Calculated properties

Calculations on a (010)-cut slab of MgPdF<sub>4</sub> (t<sub>film</sub> ≈ 13 Å, surface ∥ parent {110}_tet, Br replacing the outermost F) with PBEsol yield a workfunction of 6.68 eV. With r2SCAN, we obtain for the (10-11) surface of V7W6 (R-3m) (4.2 Å film) a surface energy per unit area of 3.21 J/m2. With r2SCAN+SOC, we obtain for a neutral H interstitial defect (H<sub>i</sub>) in Hf<sub>6</sub>N<sub>5</sub> (#12) (33 atoms/cell) an average DOS within approximately ±0.4 eV of the Fermi level of 0.324 states/eV per atom. With r2SCAN, we obtain for TiTaMo<sub>6</sub> (#123) an atomic volume of 15.9 Å³/atom. With r2SCAN, we obtain for the La<sub>4</sub>InGa<sub>2</sub>(10-11) surface (#166) (4.5 Å thick layer) a surface energy per unit area of 0.83 J/m2. With PBEsol, we obtain for Ni<sub>2</sub>AgCuIn<sub>8</sub> (#89) an atomic volume of 19.2 Å³/atom. Calculations on a W-for-vanadium substitution (W<sub>V</sub>) in Ti<sub>3</sub>VC<sub>2</sub>P<sub>2</sub> (#156) (1/4 substitution) with BEEF-vdW (remark: doubtful: it includes the strain energy of another functional's geometry) yield a substitution energy of 0.49 eV. Calculations on the neutral Ga vacancy (V<sub>Ga</sub>) in Ti<sub>3</sub>Ga (#223) (supercell size: 32 atoms, chemical potential limit: Ga-rich) with PBEsol yield a formation energy E<sub>f</sub> of 3.91 eV.